Simulation summary

vdW-DF2 predicts that Al1 Cd1 Pd2 [Fm3̄m, #225] has an electronic density of states near the Fermi level (within about 0.4 eV) of 0.354 states/eV per atom.